| formula | symmetry | theory | remark | mixing enthalpy with respect to C2/m InAlS3 and C2/m InAlTe3 [meV per atom] |
|---|---|---|---|---|
| monoclinic In2Al2Te3S3 | Cm | rVV10 | doubtful: the cell and its end members may not have kept one structure | 34.63 |